Task: estimate the r²SCAN+rVV10 result for a surface Zn atom (bonded to 2 F and O, and to Cl of the adsorbate; 1.4 Å below the adsorbate-free surface's top heavy atom) beside reacted HfCl4 (split into Cl3Hf (on F, O and Zn) and Cl (on Zn)) on fluorinated wurtzite ZnO(10-10), with 11.9 F per nm² (coverage 0.75 × 10¹⁴ cm⁻²) (remark: the surface is metastable, as it has a lower form; other products may be lower).
Answer: minimum Zn–F bond length 1.87 Å, d_max(Zn–F) 2.06 Å, length of the Zn–O bond 1.92 Å and substrate–adsorbate bond distance d(Zn–Cl) 2.49 Å